Calculated properties

RuCoGeSi (P21), (100) surface, 13.9 Å film | DFT (PBEsol) | magnetization M: 0.08 μB/atom
cobalt monogermanide (No. 221) | DFT (PBEsol) | magnetization M: 0.35 μB/atom
manganese phosphorus triselenide (No. 148), ultrathin sheet, layer count 1 | DFT (LDA) (remark: not the ground state) | magnetization M: 0.92 μB/atom
Ni₃Pd intermetallic, thin (111)-oriented layer, t ≈ 8 Å, outermost Ni atoms replaced with Co | DFT (PBE) (remark: doubtful) | magnetization M: 1.04 μB/atom